{"formula": "Ca2IrCu3", "sg": "#166", "xc": "DFT (r2SCAN)", "electrons per atom (filled shells, Ir 5d)": 8.6, "band centre from the Fermi level (filled shells, Ir 5d) [eV]": -2.29, "electrons per atom (filled shells, Cu 3d)": 9.8, "band centre from the Fermi level (filled shells, Cu 3d) [eV]": -3.12}
{"formula": "La5In2Sn", "sg": "#140", "xc": "DFT (r2SCAN)", "nearest neighbours (In–In) [Å]": 3.16, "nearest neighbours (La–In) [Å]": 3.30, "nearest neighbours (La–Sn) [Å]": 3.39}